* Sc2InN3 (space group P-3m1, no. 164): DFT (LDA) lattice constant a 3.191 Å, lattice constant c 7.695 Å, density 6.037 g/cm³, mean distance to the nearest neighbour 2.227 Å, shortest distance from N to its first shell of neighbours 2.208 Å, longest distance from N to its first shell of neighbours 2.288 Å
* WMoO6 (space group P4/mmm, no. 123): DFT-PBE lattice constant a 3.826 Å, lattice constant c 7.650 Å, density 5.574 g/cm³, mean distance to the nearest neighbour 1.911 Å
* Ge4STe3 (space group Pm), -1% uniaxial strain along [001]: rev-vdW-DF2 lattice constant a 4.311 Å, lattice constant b 4.114 Å, lattice constant c 11.79 Å, density 5.608 g/cm³, mean distance to the nearest neighbour 2.719 Å, shortest distance from S to its first shell of neighbours 2.507 Å
* OsGe (space group P213), -0.8% biaxial strain in the (111) plane: DFT-PBEsol lattice constant a 4.865 Å, density 15.17 g/cm³, mean distance to the nearest neighbour 2.435 Å, shortest distance from Os to its first shell of neighbours 2.430 Å, longest distance from Os to its first shell of neighbours 2.483 Å, strain normal to the (111) plane 0.505 %
* SC16 gallium arsenide, P = 1.5 GPa: DFT (r2SCAN) lattice constant a 6.913 Å, density 5.817 g/cm³, mean distance to the nearest neighbour 2.408 Å, shortest distance from As to its first shell of neighbours 2.408 Å, longest distance from As to its first shell of neighbours 2.492 Å, change in volume -2.132 % [measured: GaAs (cubic, F-43m) at ambient pressure: density = 5.32 g/cm³ (298 K)]
* VSe (space group Cmcm), +2% biaxial strain in the (001) plane: DFT-PBEsol lattice constant a 3.854 Å, lattice constant b 6.071 Å, lattice constant c 5.804 Å, density 6.354 g/cm³, mean distance to the nearest neighbour 2.560 Å, shortest distance from Se to its first shell of neighbours 2.560 Å
* EuCdZnP2 (space group P3m1, no. 156), under biaxial strain of -3% in the (11-20) plane: DFT-PBEsol lattice constant a 4.090 Å, lattice constant c 6.646 Å, density 6.586 g/cm³, mean distance to the nearest neighbour 2.554 Å, shortest distance from Zn to its first shell of neighbours 2.446 Å, longest distance from Zn to its first shell of neighbours 2.636 Å
* PtNiSi2 (space group Pmc21, no. 26): DFT-PBE lattice constant a 3.476 Å, lattice constant b 5.860 Å, lattice constant c 5.408 Å, density 9.345 g/cm³, mean distance to the nearest neighbour 2.338 Å, shortest distance from Ni to its first shell of neighbours 2.318 Å
* In3AlP2As2 (space group Pmm2, no. 25), chemically ordered, Pmm2: DFT (r2SCAN) lattice constant a 4.155 Å, lattice constant b 8.352 Å, lattice constant c 5.893 Å, density 4.737 g/cm³, mean distance to the nearest neighbour 2.496 Å
* Pb3Sn2Se2Te3 (space group I4mm), at 2 GPa: DFT-PBE lattice constant a 4.443 Å, lattice constant c 31.45 Å, density 7.488 g/cm³, mean distance to the nearest neighbour 3.056 Å, shortest distance from Pb to its first shell of neighbours 2.970 Å, longest distance from Pb to its first shell of neighbours 3.369 Å
* CaPbHfTiO6 (space group Pm, no. 6), P = 6 GPa: DFT (r2SCAN) lattice constant a 3.946 Å, lattice constant b 3.931 Å, lattice constant c 8.053 Å, density 7.571 g/cm³, mean distance to the nearest neighbour 2.027 Å
* Zr10Al3Sb3 (space group P-62m), -2.4% biaxial strain in the (0001) plane: DFT-PBE lattice constant a 8.185 Å, lattice constant c 5.789 Å, density 6.715 g/cm³, mean distance to the nearest neighbour 2.819 Å, shortest distance from Sb to its first shell of neighbours 2.844 Å, longest distance from Sb to its first shell of neighbours 3.370 Å
* CrTi2HfN4 (space group P2/m, no. 10): DFT (LDA) lattice constant a 5.109 Å, lattice constant b 3.017 Å, lattice constant c 5.185 Å, density 8.439 g/cm³, mean distance to the nearest neighbour 2.087 Å, β of the conventional cell 109.8 °
* Ni4Bi3Sb (space group P-6m2, no. 187), +3% [1-100] uniaxial strain: DFT-PBEsol lattice constant a 4.133 Å, lattice constant c 10.23 Å, density 11.01 g/cm³, mean distance to the nearest neighbour 2.599 Å, shortest distance from Sb to its first shell of neighbours 2.649 Å, longest distance from Sb to its first shell of neighbours 2.685 Å
* InPbS (space group R-3m), at 3 GPa: rev-vdW-DF2 lattice constant a 3.658 Å, lattice constant c 41.80 Å, density 7.285 g/cm³, mean distance to the nearest neighbour 2.656 Å, shortest distance from Pb to its first shell of neighbours 2.975 Å, longest distance from Pb to its first shell of neighbours 2.975 Å
* Sn3S5Se (space group Cm): PBE+D3(BJ) lattice constant a 13.34 Å, lattice constant b 3.699 Å, lattice constant c 8.667 Å, density 4.760 g/cm³, mean distance to the nearest neighbour 2.593 Å, β of the conventional cell 103.8 °